r2SCAN predicts that Lu15RuW8O48 in P2 has a mass density of 9.62 g/cm³, a decomposition energy ΔE_d (compound minus competing phases) of 32 meV per atom and a cohesion energy of 6.92 eV/atom. r2SCAN predicts that Zn7Ni8Mn(CN)32 in P-42m has a cell volume per atom of 17.9 Å^3/atom. r2SCAN predicts that Fe3Ni5Al in Cmmm has a maximum local magnetic moment of 3.00 μB, a magnetization of 1.32 T, an unsigned degree of spin polarisation at E_F of 52 % and a FM stabilisation energy against the most favourable competing order of 40 meV per magnetic atom. r2SCAN+rVV10 gives Mn3AlN in Pm-3m a cell volume per atom of 12.1 Å^3/atom. r2SCAN+rVV10 gives BaYAuTe3 in Cmcm a cell volume per atom of 31.6 Å^3/atom. r2SCAN predicts that Sc2SiTe in R-3m has a mass density of 4.40 g/cm³, a decomposition energy ΔE_d (compound minus competing phases) of 45 meV per atom, a cohesion energy of 4.82 eV/atom and an electronic DOS g(E_F) of 0.15 per eV per atom. r2SCAN+rVV10 predicts that KSn2Sb2 in R-3m has a ΔH_f of -0.26 eV/atom. r2SCAN predicts that ScHf2NbC3N in R3m has a ΔH_f of -1.24 eV/atom.